| Crystal | Method | Remark | Cahill-Pohl minimum thermal conductivity at 300 K [W/(m K)] | Cahill-Pohl minimum thermal conductivity at high temperature [W/(m K)] | Longitudinal speed of sound [km/s] | Transverse speed of sound [km/s] |
|---|---|---|---|---|---|---|
| glassy S-Ge-Te (21 at.% Ge and 18 at.% Te, balance S) | r²SCAN+rVV10 | a learned potential made the glass; its conductivities tend to be high | 0.29 | 0.30 | 2.43 | 1.32 |
| glassy HfAlSiON (26.9 at.% Hf, 6.7 at.% Al, 5.9 at.% Si, 30.3 at.% O and 30.3 at.% N) | r²SCAN+rVV10 | a learned potential made the glass | 0.98 | 1.1 | 5.20 | 2.73 |
| glassy Se-Te-Sb-Ge (32 at.% Te, 17 at.% Sb and 5 at.% Ge, balance Se) | r²SCAN+rVV10 | a learned potential made the glass; its conductivities tend to be high | 0.24 | 0.24 | 2.14 | 1.13 |
| glassy SiYON (35 at.% Si, 3.9 at.% Y, 31.8 at.% O and 29.3 at.% N) | r²SCAN+rVV10 | a learned potential made the glass | 1.3 | 1.7 | 7.62 | 4.37 |
| glassy SiB₁.₁₅C₀.₃₅ (density 2.492 g/cm³) | r²SCAN+rVV10 | a learned potential made the glass | 1.5 | 2.2 | 9.54 | 5.59 |
| amorphous Hf60Al40 oxide | r²SCAN+rVV10 | a learned potential made the glass | 1.0 | 1.2 | 5.37 | 2.82 |
| amorphous Si89P11 oxide | r²SCAN+rVV10 | a learned potential made the glass | 1.0 | 1.2 | 5.70 | 3.52 |
| glassy zinc germanium tellurium oxide (Zn₀.₁₈Ge₀.₀₅Te₀.₇₇O₁.₈₂) | r²SCAN+rVV10 | a learned potential made the glass | 0.59 | 0.61 | 3.23 | 1.80 |